First-principles data

## Cd3(BO3)2 in P-1
r²SCAN+SOC results
r2SCAN gap with the coupling: 2.21 eV

## Cs2CdZnP2 in Ibam, No. 72
r²SCAN+SOC results
r2SCAN gap with the coupling: 0.50 eV

## C22H30N4O6 in P-1, No. 2
r²SCAN+SOC results
r2SCAN gap with the coupling: 2.11 eV

## BaYZn3GaO7 in P63mc
r²SCAN+SOC results
r2SCAN gap with the coupling: 2.85 eV

## Y3AlS6 in Cmc21, No. 36
r²SCAN+SOC results
r2SCAN gap with the coupling: 2.63 eV

## Ba2HfTiO6 in P4mm, No. 99
r²SCAN+SOC results
r2SCAN gap with the coupling: 2.94 eV
expt.: BaHf0.5Ti0.5O3 (alloy, amorphous): optical gap = 4.6 eV (film, spectroscopic ellipsometry)

## KLiWS4 in P21/m, No. 11
r²SCAN+SOC results
r2SCAN gap with the coupling: 1.83 eV

## cubic CsPbBr3 in Pm-3m
r²SCAN+SOC results
r2SCAN gap with the coupling: 0.64 eV

## Na2HgOBr2 in Cmcm
r²SCAN+SOC results
r2SCAN gap with the coupling: 3.11 eV

## LaIn(PO4)2 in P-3, No. 147
r²SCAN+SOC results
r2SCAN gap with the coupling: 4.76 eV

## NaAgCO3 in C2/c, No. 15
r²SCAN+SOC results
r2SCAN gap with the coupling: 2.41 eV

## Sb2S6O21 in P-1
r²SCAN+SOC results
r2SCAN gap with the coupling: 4.85 eV

## C10H16O10Zn in P-1, No. 2
r²SCAN+SOC results
r2SCAN gap with the coupling: 3.38 eV

## La3ZnAlS7 in P63, No. 173
r²SCAN+SOC results
r2SCAN gap with the coupling: 2.67 eV

## HgP2 in P63/mmc, No. 194
r²SCAN+SOC results
r2SCAN gap with the coupling: 0.37 eV

## BaP2 in C2/m, No. 12
r²SCAN+SOC results
r2SCAN gap with the coupling: 0.16 eV